First-principles data

α-cristobalite SiO2(101) with 4.9 single silanols per nm², band of the Si-O stretch of OH bonded to Si (mixed with the bend of CH bonded to two C and Hf; motion of the slab's own bonds; the lower in wavenumber of 2 such; 2 modes per cell) at the reacting site after the step O-H* + HfCp(NMe2)3 → O-Hf(C5H5)(NMe2)2* + HNMe2, 1.6 nm² cell by r2SCAN+rVV10 (remark: such values missed their lab check in r2SCAN+rVV10; the product may have lower forms) => harmonic band position averaged over modes with intensities as weights 910 cm^-1
4H-silicon carbide, magnesium incorporated on the silicon sublattice neighboring interstitial oxygen (Mg_Si–O_i), 4H polytype, charge -2, C1 symmetry, local vibrational mode: the 2nd highest of 2 found about its light atoms, mostly of atoms other than the defect's O by RPBE at r2SCAN's lattice => mode frequency (harmonic) 1079 cm^-1
c-silicon, substitutional antimony dopant neighboring interstitial hydrogen (Sb_Si–H_i), charge 0, C3v symmetry, local vibrational mode: the 2nd highest of 2, a bend or wag of H across its bond to Si, 2-fold degenerate by r²SCAN => mode frequency (harmonic) 805 cm^-1, vibrational wavenumber in the harmonic approximation using a cell with 64 sites and a single k point 814 cm^-1, wavenumber ν̃ in the harmonic approximation for ²H on the defect's H site 577 cm^-1
HfO2(-111) (monoclinic, hydroxylated, terminal OH 2.3/nm², bridging OH 2.3/nm²), band of the bend of OH bonded to two Hf (the 2nd highest in wavenumber of 4 such; one mode per cell) at the reacting site after the step O-H* + SiMe3(NMe2) → O-SiMe3* + HNMe2, 1.3 nm² cell by rev-vdW-DF2 (remark: such values missed their lab check in r2SCAN+rVV10; the product may have lower forms) => harmonic normal-mode frequency 862 cm^-1
(0001) face of beta-Si3N4 carrying 6.0 NH2 sites and 6.0 NH sites per nm², band of the Si-N stretch of NH2 bonded to Si (mixed with the motion of the slab's own bonds; one mode per cell) at the reacting site before the step N-H* + SiMe3Cl → N-SiMe3* + HCl, 1.5 nm² cell by r2SCAN+rVV10 (remark: such values missed their lab check in r2SCAN+rVV10) => harmonic normal-mode frequency 837 cm^-1, harmonic wavenumber after deuteration (H → D) 794 cm^-1
hydroxylated α-Al2O3(0001), with 15.3 bridging OH per nm², band of the bend of OH bonded to two Al (the highest in wavenumber of 4 such; one mode per cell) at the reacting site before the step O-H* + SiMe3Cl → O-SiMe3* + HCl, 1.4 nm² cell by HSE06-D3(BJ) (remark: such values missed their lab check in r2SCAN+rVV10) => harmonic normal-mode frequency 977 cm^-1
wurtzite gallium(III) nitride (space group P63mc), iron incorporated on the gallium sublattice neighboring interstitial hydrogen (Fe_Ga–H_i), charge 0, Cs symmetry, local vibrational mode: the highest of 4, mainly a stretch of N-H by r²SCAN => mode frequency (harmonic) 3161 cm^-1, wavenumber ν̃ in the harmonic approximation for ²H on the defect's H site 2301 cm^-1, mode wavenumber in the harmonic approximation (one N 1.03 Å from the defect's H labelled as ¹⁵N rather than ¹⁴N) 3154 cm^-1
gaseous IrHF, name: fluorohydridoiridium by ωB97X-D3(BJ) (remark: a ground state's spin is unsure) => vibrational wavenumber in the harmonic approximation (mode 1 out of 3, lowest first) 510 cm^-1, vibrational wavenumber in the harmonic approximation (mode 2 out of 3, lowest first) 657 cm^-1, vibrational wavenumber in the harmonic approximation (mode 3 out of 3, lowest first) 2404 cm^-1